LC-ωPBE-D3(BJ)/SMD//B3LYP-D4 with no outer waters predicts that the aqueous conversion of [Cu(C6H6NO6)(H2O)]²⁻ (roughly tetrahedral, singlet, ligand bound by 1 amine N and 2 carboxyl O) to [Cu(C6H6NO6)]²⁻ (tetrahedral, singlet, ligand bound by 1 amine N and 3 carboxyl O) (balanced by liquid water; ligand, in any protonation state: nitrilotriacetate) (remark: not checked against measurements) has a ΔG°(25 °C) of -1.9 kJ/mol. harmonic transition-state theory on rev-vdW-DF2 gives splitting of chemisorbed CH2N into adsorbed CH2 and a nitrogen adatom on Al-terminated θ-CuAl2(001) (remark: this method missed its lab check on barriers) a log10 of the rate constant of the forward reaction in s⁻¹ at 200 °C of 2.4, a log10 of the rate constant of the forward reaction in s⁻¹ at 300 °C of 4.3, a log10 of the rate constant of the forward reaction in s⁻¹ at 400 °C of 5.7 and a base-10 logarithm of the per-site reverse rate constant in s⁻¹ at 300 °C and unit coverages of -4.2. ωB97M-V//ωB97X-D3(BJ) predicts that the encounter complex in the gas-phase addition reaction of MoOF4 with NH3 yielding Mo(NH2)(OH)F4 (in the singlet electronic state) (remark: not checked against measurements) has an enthalpy minus the summed enthalpies of the isolated reactants, all at 298 K of -53.9 kJ/mol. HSE06 predicts that a Nb-on-Si substitution in α-Si3N4 (P31c) (Wyckoff position 6c, coordinated by 4 N at an average distance of 1.74 Å) (remark: this method missed its lab check on levels) has a zero-phonon line for electron capture in charge state +1 of 3.27 eV, a relaxation energy for electron capture in charge state +1 of 0.69 eV, a mean phonon energy ħω for electron capture at q = +1 of 114 meV, a lower limit of the Huang-Rhys parameter for electron capture at q = +1 of 6.0, a classical barrier height Eb for radiationless electron capture at defect charge +1 of 2.41 eV and a peak emission energy Eem for electron capture at charge +1 (if radiative) of 2.58 eV. transition-state theory on optB88-vdW//r2SCAN+rVV10 predicts that bis(ethylcyclopentadienyl)ruthenium adsorbed on a full inhibitor layer of ethanol (bound by EtOH + OH* → C2H5O* + H2O; 5.4 per nm²) on amorphous Al2O3 with 7.2 OH per nm² (1.11 nm² cell) (remark: not checked against measurements; one patch of a glass that a learned potential made; the slab has a lower form; with estimated vibrations) has an Arrhenius activation energy for molecular desorption (250 °C) of 0.89 eV, a decadic logarithm of the molecular desorption rate constant in s⁻¹ at 150 °C of 7.7, a decadic logarithm of the molecular desorption rate constant in s⁻¹ at 250 °C of 9.7 and a decadic logarithm of the molecular desorption rate constant in s⁻¹ at 350 °C of 11.1. HSE06 predicts that Pb on Zr's site in monoclinic ZrO2 (P21/c) (remark: spin-orbit coupling matters here, and is left out; the host's gap may be too narrow) has an E(0/2-) - E_VBM of 3.05 eV and an E_CBM - E(0/2-) of 2.22 eV. scalar-relativistic r2SCAN predicts that a free pair of neutral manganese and antimony atoms (most stable electronic state found) has an excitation energy from the lowest to the next electron configuration found at 1 Å of 0.75 eV, an excitation energy from the lowest to the next electron configuration found at 1.1 Å of 0.17 eV, an excitation energy from the lowest to the next electron configuration found at 1.2 Å of 0.29 eV, an excitation energy from the lowest to the next electron configuration found at 1.3 Å of 0.01 eV, an excitation energy from the lowest to the next electron configuration found at 1.4 Å of 0.34 eV and an excitation energy from the lowest to the next electron configuration found at 1.5 Å of 0.46 eV. transition-state theory on r2SCAN+rVV10 gives the reaction [C6H4N3]* + Hf(NMe2)4 → NMe2* + [C6H4N3]Hf(NMe2)3 (Hf(NMe2)4 = tetrakis(dimethylamido)hafnium) at a full inhibitor layer of benzotriazole (bound by benzotriazole + OH* → C6H4N3* + H2O; 2.1 per nm²) on OH-terminated amorphous SiO2 (4.1 OH nm⁻²) (1.45 nm² surface unit cell, gas-phase pressure of 10 Pa) (remark: not checked against measurements; an unconfirmed saddle; one patch of a glass that a learned potential made; the slab has a lower form; with estimated vibrations) a log10 of the site-normalised net rate (s⁻¹) at 150 °C, parallel reactions not considered of -4.9, a log10 of the site-normalised net rate (s⁻¹) at 250 °C, parallel reactions not considered of -4.9 and a log10 of the site-normalised net rate (s⁻¹) at 350 °C, parallel reactions not considered of -4.9. LAK on r2SCAN geometries predicts that an O atom (bonded to 1 In, 1 Ga and 1 Zn; 2.80 Å from the defect) at an O vacancy holding two H (charge +2; as one H on metal and a hydroxyl; the missing O was bonded to 2 In and 2 Zn; nearest metals Zn at 1.8 Å, In at 2.1 Å, In at 2.4 Å, Zn at 3.0 Å and Ga at 3.4 Å) in amorphous InGaZnO_x (In/Ga/Zn molar ratio 1/1/2) (remark: such values missed their lab check; a learned potential made the glass) has an electric quadrupole coupling constant C_Q of the O-17 nucleus of 4.10 MHz. transition-state theory on r2SCAN+rVV10 gives isopropoxodimethylaluminium adsorbed on a full inhibitor layer of bis(dimethylamino)dimethylsilane (bound by SiMe2(NMe2)2 → SiC4H12N* + C2H6N*; 1.3 per nm²) on W(110) (clean surface) (in-plane cell area 1.48 nm²) (remark: not checked against measurements; with estimated vibrations) an Arrhenius activation energy for molecular desorption (250 °C) of 0.53 eV, a log10 of the pre-exponential factor for molecular desorption in s⁻¹ at 250 °C of 17.6, a decadic logarithm of the molecular desorption rate constant in s⁻¹ at 150 °C of 11.3 and a decadic logarithm of the molecular desorption rate constant in s⁻¹ at 250 °C of 12.5. PBE0-D3(BJ)/SMD//B3LYP-D4 predicts that the aqueous cleavage of the Al-N bond of [Al(OH)3-NH2]⁻ (a cluster model of AlN in an alkali) by HCl (3 further explicit waters, etchant at 1 mol/L, its parts already together, a path on which the metal first binds the new group) (remark: this method missed its lab check; the metal has fewer neighbors than in many solids, so may react far more easily than its film; the metal may hold too few waters; ωB97M-V's barriers on metals are below measured ones) has a Gibbs free energy barrier at 25 °C (largest rise from the reactants or any preceding minimum) of 45.3 kJ/mol and a common logarithm of the transition-state theory (TST) rate per bond per second with 1 molar pre-associated etchant at 25 °C of 4.9. r2SCAN gives an O atom (bonded to 1 Ga and 2 Zn; 2.89 Å from the defect) at interstitial H (charge -1; as H on metal; nearest metals In at 1.9 Å, In at 1.9 Å, Ga at 2.8 Å, Ga at 2.9 Å and In at 3.2 Å) in amorphous In-Ga-Zn oxide (In:Ga:Zn = 4:2:3) (remark: such values missed their lab check; a learned potential made the glass; usually not the lowest form at this charge; the sign means little, as η is near 1) an electric quadrupole coupling constant C_Q of the O-17 nucleus of 4.93 MHz and a quadrupolar asymmetry parameter ηQ of 1.